Calculated properties

Formula & Symmetry & Case & Theory & Remark & r_min(S–Ge), charge state q = 0 [Å] & S displacement from the ideal lattice site, charge state 0 [Å] & r_min(S–Ge), charge state q = -2 [Å] & S displacement from the ideal lattice site, charge state -2 [Å] \\
\hline
AsGeSe & Pnna, no. 52 & substitutional S impurity at the Se site (S_Se) & DD-RSH-CAM & this charge state isn't settled & 2.23 & 0.15 & 2.24 & 0.23 \\